According to DFT-r2SCAN, Pca2₁ ZrO2 with 12.5% Gd on cation sites and 6.25% F on anion sites (stress-free, one quasi-random Zr28Gd4O60F4 cell) has a mean strain-clamped static permittivity, electronic plus ionic of 25.1, a long-axis (a) static dielectric constant, strain-clamped of 21.5, a clamped static relative permittivity along b of 26.4 and a low-frequency dielectric constant along [001], the polar axis, at constant strain of 27.4.